crystal  symmetry  case  method  remark  result
N on O's site in amorphous InGaZnO4 (cooled at 270 K/ps)  -  at an O site originally bonded to Ga at 1.83 Å, Ga at 1.99 Å, In at 2.21 Å, In at 2.45 Å  HSE06 (relaxed in HSE06)  a learned potential made the glass; not checked against measurements, and a related check on crystals missed; one site in one model; may include the glass's own relaxation  (+/0) thermodynamic transition level below the conduction band edge 1.02 eV; (0/−) thermodynamic transition level below the conduction band edge 1.18 eV; (+/−) thermodynamic transition level above the valence band edge 1.28 eV; (+/0) thermodynamic transition level above the valence band edge 1.36 eV; (0/−) thermodynamic transition level above the valence band edge 1.20 eV
clean Cu(111)  -  one impact of a neutral 5 eV O atom, 0° off normal, aimed 0.1 Å from the uppermost Cu, initial line of flight 0.10 Å from top Cu and 1.36 Å from Cu at depth 2.1 Å, T_sub = 0 K, at the time step with the largest force on the projectile  r2SCAN molecular dynamics  the total energy wasn't well conserved; one trajectory, not a mean  projectile kinetic energy Ek 0.25 eV
boron carbide (B4C)  Cm, no. 8  Ti_i, atoms exchanged with reservoirs of the pure elements  HSE  a lower state may be missing; a hybrid suits this metal reservoir poorly; not checked against measurements  energy of formation for net charge 0 with the electron chemical potential at the VBM 4.63 eV; energy of formation for net charge -1 with the electron chemical potential at the VBM 7.16 eV; energy of formation for net charge -2 with the electron chemical potential at the VBM 10.50 eV
bare (-111) surface of monoclinic HfO2  -  Cl atom (bonded to Zr, and to 2 Hf of the surface) of intact adsorbed ZrCl4, adsorbed at an areal density of 0.76/nm²  r2SCAN ΔSCF on r2SCAN+rVV10 geometries  not checked against measurements; partly dissociated, with a bond stretched by over 18%  Cl 2p3/2 core-level shift with respect to Zr-bound Cl in gaseous ZrCl4 -2.24 eV; Cl 2p3/2 initial-state shift vs. Zr-bound Cl in ZrCl4(g) -0.90 eV; screening contribution to the Cl 2p3/2 binding energy shift with respect to Cl bound to Zr in gaseous ZrCl4 -1.34 eV
polar orthorhombic (Pca21) ZrO2 with Mg on 3.12% of the cation sites and compensating vacancies on 1.56% of the O sites  -  (111) film at +1% biaxial strain, one quasi-random Zr31MgO63 cell, uniform polarization reversal with the polar and spacer layers swapping roles  r2SCAN+rVV10  -  volume per cation site at the transition state 34.23 Å3; calculated energy gap (at the transition state) 4.26 eV
zinc-blende GeSi  -  Ir_Si  DD-RSH-CAM  -  max. stable charge state q 1 e; lowest stable defect charge state -1 e
antipolar orthorhombic (Pbca) Hf0.5Zr0.5O2 with Mg on 3.12% of the cation sites and compensating vacancies on 1.56% of the O sites  -  clamped to the polar phase's (001) plane at 0% biaxial strain, in its own lowest orientation, one quasi-random Zr16Hf15MgO63 cell  GGA-PBEsol  not checked against measurements  energy relative to the polar orthorhombic Pca2_1 film -9.6 meV per formula unit
WF6(ads) on surface-fluorinated wurtzite-structure ZnO(10-10) with 11.9 F per 100 Å²  -  coverage 0.75 per nm², reacted: split into WF5 (on O and Zn) and F (on Zn), 1 W-F bond opened  rev-vdW-DF2//r2SCAN+rVV10  not checked against measurements; the surface is metastable, as it has a lower form; other products may be lower  adsorption energy of the reacted state relative to the gas-phase molecule (negative if exothermic) -0.38 eV
SiH2Cl2 adsorption on GaN(0001) covered by OH on 0.75 and H2O on 0.25 of the top Ga atoms  -  undissociated, 0.95 molecules/nm²  rev-vdW-DF2//r2SCAN+rVV10  not checked against measurements; the slab has an unscreened polarization field; the surface is metastable, as it has a lower form; at best metastable, as a reacted form is lower in r2SCAN+rVV10; a bond of the surface opens  binding energy to the surface (negative if bound) -0.47 eV
random zinc-blende CdTe0.5Se0.5 alloy  -  -  r²SCAN  -  average net Bader charge of Cd 0.72 e; average net Bader charge of Se -0.82 e; average net Bader charge of Te -0.62 e
clean Pt(111)  -  reaction MoO2Cl2 → MoO2Cl* + Cl* at a full inhibitor layer of acetylacetone (enol) (bound by Hacac → C5H7O2* + ½ H2; 2.4 per nm²), cell footprint 1.67 nm², gas pressure set to 10 Pa  transition-state theory on r2SCAN+rVV10  not checked against measurements; a higher saddle may lie on the way; an unconfirmed saddle; the inhibitors move aside, over an unknown barrier; the product can fall back, so it assumes a further step that takes 1 s; with estimated vibrations  log10(net TOF / s⁻¹) at 250 °C, without competing reactions -4.2; log10(net TOF / s⁻¹) at 400 °C, without competing reactions -6.2; log10(net TOF / s⁻¹) at 550 °C, without competing reactions -7.4
(10-10) face of β-Si3N4, initially adsorbate-free, following HF uptake of 4.5 molecules/nm²  -  reaction HF(g) → HF(surface, split or whole), in-plane supercell area: 1.32 nm2  r2SCAN+rVV10  not checked against measurements; a rebuilt layer, which a real surface needn't reach  integral reaction energy at this coverage, averaged from zero coverage -4.70 eV; incremental reaction energy, averaged from 3.0 per nm² up to this coverage -4.41 eV
SiH2I2 on a Ge(100)-(2×1) slab whose dimer atoms each carry one Cl  -  undissociated, 0.78 molecules/nm²  ωB97M-V//r2SCAN+rVV10  not checked against measurements; at best metastable, as a reacted form is lower in r2SCAN+rVV10  binding energy to the surface (negative if bound) -0.38 eV
Zn(SiH3)⁺ + H dissociation pathway of isolated ZnH(SiH3)⁺  -  -  ωB97M-V//ωB97X-D3(BJ)  not checked against measurements  fragmentation energy at 0 K 0.98 eV
bare C54-TiSi2(001)  -  S atom (bonded to H and C, and to Ti of the surface) of intact adsorbed BuSH, coverage 0.64 per nm²  RPBE ΔSCF on r2SCAN+rVV10 geometries  its lab check passed, but had no case like this; the thin slab distorts; the surface is metastable, as it has a lower form  S 2p3/2 binding energy (referenced to the Fermi level, calibrated to one measured line) 163.89 eV
MoOI2(ads) → MoI2(ads) + O(ads) on Si-terminated tetragonal MoSi2(112)  -  -  rev-vdW-DF2  this method missed its lab check  activation energy (Ea) relative to the adsorbed reactant state 0.33 eV
Ru(0001), with a quarter layer of O in hcp hollows (2×2)  -  etch step *Ru + *OH + HBr(g) → *Ru-Br + H2O(g) (HBr turning OH into H2O; once the site has reacted with 1 HBr), in-plane supercell area: 1.01 nm2  r2SCAN+rVV10  the reference surface relaxed to a lower form; the saddle covers only a later part of the step; the saddle may be that of another motion  interatomic Ru-Br distance in the activated complex (bond made by the reaction) 3.80 Å; interatomic O-H distance in the activated complex (bond made by the reaction) 0.98 Å; bromine-hydrogen distance in the transition-state geometry, for the bond that breaks 2.22 Å; O–Ru separation at the saddle point (shortest of 3 bonds broken in the reaction) 2.18 Å; O–Ru separation at the saddle point (longest of 3 bonds broken in the reaction) 3.41 Å; lower bound on the imaginary-mode wavenumber of the transition state 33 cm-1
isolated system of one neutral chlorine atom and one neutral zirconium atom  -  lowest electronic state found, interaction energy divided by the bare nuclear Coulomb repulsion  scalar-relativistic r2SCAN  not checked against measurements  V(r)/[Z₁Z₂e²/(4πε₀r)] at a separation of 0.6 Å 0.0446; V(r)/[Z₁Z₂e²/(4πε₀r)] at a separation of 0.7 Å 0.0325; V(r)/[Z₁Z₂e²/(4πε₀r)] at a separation of 0.8 Å 0.0240
wurtzite AlN with Y on 33.3% of the cation sites  -  (0001) film at -1% biaxial strain, one quasi-random Al32Y16N48 cell  HSE06 on r2SCAN+rVV10 geometries  this method missed its lab check  calculated energy gap (counting any defect levels) 3.96 eV
WF6 + Si(OCH3)(OSiH3)3 → W(CH3O)F5 + SiF(OSiH3)3 transition state (gas phase)  -  singlet path; second reactant: a molecular model of a methoxy group; surface modeled: silica  ωB97X-D3(BJ)  -  Si-F distance (forming bond) 1.85 Å; MBO(Si···F) for the bond being formed 0.53
gas-phase reaction BiCl3 + HF → BiFCl2 + HCl  -  -  transition-state theory on r2SCAN-D4//PBE0-D3(BJ)  not checked against measurements; the saddle lies below the separated products; the barrier from the reactants' complex may be much higher  log10(k_obs/s⁻¹) under pseudo-first-order conditions, 100 Pa co-reactant, 200 °C 0.8; log10(k_obs/s⁻¹) under pseudo-first-order conditions, 100 Pa co-reactant, 300 °C 1.2; log10(k_obs/s⁻¹) under pseudo-first-order conditions, 100 Pa co-reactant, 400 °C 1.5
amorphous MoO3 surface (4.1 OH nm⁻²) representing the native oxide on Mo relative to the amorphous SiO2 surface (4.1 OH nm⁻²)  -  initial uptake of tricarbonyl(trimethylenemethane)ruthenium after the inhibitor trimethoxy(propyl)silane (100 Pa; a layer with a one-molecule gap in each cell wherever it stays), under 10 Pa of precursor  transition-state theory on rev-vdW-DF2//r2SCAN+rVV10 (no better than guessing on published processes)  this method missed its lab check on sticking probabilities; first steps on ideal surfaces, not a film's selectivity; one patch of a glass that a learned potential made; the reference surface relaxed to a lower form; the slab has a lower form; this approach missed its lab check on selectivity; uptake on oxidised Mo is rough  orders of magnitude in uptake-rate ratio, oxidized Mo over SiO2, at 150 °C 1.9
rutile tin dioxide  P4_2/mnm  Re dopant on a Sn site, charge +3, atom: O with 1 Re at 1.88 Å and 2 Sn at 2.23 Å, 1.9 Å from the defect  r2SCAN ΔSCF  such values missed their lab check  initial-state O 1s binding-energy shift with respect to the pristine crystal 2.40 eV
AlMe2Cl adsorbed on hydroxylated bixbyite In2O3(111), with 3.4 bridging OH per nm²  -  undissociated, 0.56 molecules/nm²  r2SCAN+rVV10  not checked against measurements; counts from the monomer, though the vapour can be largely dimers; at best metastable, as a reacted form is lower in r2SCAN+rVV10  binding energy to the surface (negative if bound) -2.72 eV